DFT results

Task: estimate the HSE06 result for a defect pair of titanium at the silicon position and a silicon monovacancy (TiSi–VSi) in 4H-SiC (4H polytype, charge -2, spin 1, on the hexagonal site of Si and the quasi-cubic site of Si, about Cs symmetry, nucleus: C with 3 Si at 1.84 Å, 3.33 Å from the atom with the most spin).
Answer: smallest-magnitude principal value of the ¹³C hyperfine tensor 35.4 MHz, intermediate-magnitude principal value of the ¹³C hyperfine tensor 36.1 MHz, largest-magnitude principal component of the carbon-13 HFC tensor 106 MHz and core spin-polarisation contribution to the ¹³C Fermi contact term -26.9 MHz